Calculated properties

Crystal; Space group; Functional; Remark; Result
Ti5Pt5Ge3Si2; R3m, rhombohedral; hybrid DFT (HSE06); -; "calculated widest gap near the Fermi level 1.655 eV; calculated gap between filled and empty levels 1.655 eV"
In3GaPSb3; R3m, rhombohedral; MACE-MPA-0 (machine-learned potential); without LO-TO splitting; highest zone-center phonon 289 cm⁻¹